Calculated properties

Crystal  System  Method  Remark  Result
amorphous InGaO_x (In/Ga = 1/1)  O atom (bonded to 1 In and 2 Ga; 3.30 Å from the defect) at an O vacancy (charge +2; the missing O was bonded to 4 In; nearest metals In at 2.1 Å, In at 2.2 Å, In at 2.5 Å, In at 2.7 Å and Ga at 3.7 Å)  LAK on r2SCAN geometries  such values missed their lab check; a learned potential made the glass  nuclear quadrupole coupling constant C_Q of ¹⁷O 5.89 MHz
the gas-phase dissociative ionization e⁻ + Ga(SiCl3)Cl2 → Ga(SiCl3)Cl + Cl⁺ + 2 e⁻  -  B2GP-PLYP-D3(BJ)//ωB97X-D3(BJ)  not checked against measurements  0 K thermochemical threshold energy 17.06 eV